First-principles data

When Ta4Mo3 [I4/mmm] is calculated with MS-B86bl (remark: doubtful: it includes the strain energy of another functional's geometry), the heat of formation is -0.2 eV/atom.